Simulation summary

According to DFT-r2SCAN, the (101) PrCoSn₂ surface (P2₁/m, No. 11) has a surface formation energy of 0.9 J/m2.
According to DFT-r2SCAN, ZrIr (Cmcm, No. 63) has a formation energy of -0.9 eV/atom.